DFT results

Within r²SCAN+rVV10, Br8RbTaTl2 in P2/m is found to have a minimum tantalum–bromine bond distance d_min of 2.49 angstrom, a minimum thallium–bromine bond distance d_min of 3.04 angstrom and a minimum rubidium–bromine bond distance d_min of 3.51 angstrom.

Within DFT-r2SCAN, O48Ru15Sr16 in P-1 is found to have an elastic tensor component C45 of 1.8 GPa, an elastic tensor component C46 of -1.0 GPa and an elastic tensor component C56 of 0.7 GPa.

AsRhZr2 in Amm2 was studied in DFT-r2SCAN, where its reflectivity at 450 nm equals 54 %, its reflectivity at 550 nm equals 54 %, its reflectivity at 633 nm equals 53 % and its reflectivity at 650 nm equals 54 %.

H2K2S in I4/mmm was studied in DFT-HSE06, where its theoretical band gap equals 4.55 eV.

As2CaMnNi in I-4m2 was studied in DFT-HSE06, where its theoretical band gap equals 0.00 eV.

Within DFT-r2SCAN, LaPt3Sb in I4mm is found to have an elastic tensor component C11 of 167 GPa, an elastic tensor component C12 of 105 GPa, an elastic tensor component C13 of 120 GPa, an elastic tensor component C33 of 207 GPa, an elastic tensor component C44 of 44.6 GPa and an elastic tensor component C66 of 39.4 GPa.

Within DFT-r2SCAN, AgCa5Cu2 in I4/mcm is found to have a (ρλ)_max (worst transport axis) of 25.7 ×10⁻¹⁶ Ω m².

Within DFT-r2SCAN, Pd7Zr in I4/mmm is found to have an interband imaginary permittivity ε″ at 3 eV of 14 and an interband imaginary permittivity ε″ at 5 eV of 6.9.

C10H10N4O2 in C2/c was studied in r²SCAN+rVV10 shifted to the HSE06 gap, where its threshold energy for direct absorption of 1 per micrometer equals 3.78 eV, its theoretical absorption threshold measured from the band-gap energy equals 0.03 eV, its threshold energy for direct absorption of 10 per micrometer equals 3.78 eV, its α_dir(589 nm) equals 0.00 per μm and its limiting efficiency of a 0.5-micrometre-thick solar cell based on the direct absorption spectrum equals 0.3 %.

C13H12N2O2 in Cc was studied in DFT-HSE06, where its theoretical band gap equals 3.73 eV.

Within r²SCAN+rVV10 shifted to the HSE06 gap, Dy2GeI2 in P-3m1 is found to have a refractive index n (λ → ∞) of 3.40, an electronic contribution to the dielectric constant of 11.5, an index of refraction at 589 nm of 2.64, a long-wavelength birefringence of 0.865, a birefringence value (Δn) at λ = 589 nm of 0.773 and a threshold energy for direct absorption of 1 per micrometer of 0.89 eV.

Within DFT-r2SCAN, ordered BaMg0.75Zn0.25 in Pmm2 is found to have a cell volume per atom of 43.1 Å³ per atom.

Within DFT-r2SCAN, Ir2TaW in Pmma is found to have a theoretical band gap of 0.00 eV.

Within r²SCAN+rVV10, Ta3Te4Se2 in P3m1 is found to have an average Bader charge of Ta of 1.40 e, an average Bader charge of Te of -0.62 e and an average Bader charge of Se of -0.86 e.

Within DFT-r2SCAN, ordered Na1.5Li0.5ZrS3 in C2/m is found to have an energy offset between the first and second valence bands of 0.00 eV.

PtRuScZn in Pmmm was studied in DFT-r2SCAN, where its λ_dip (reflectance) equals 690 nm and its reflectance at the local minimum of the reflection spectrum equals 49 %.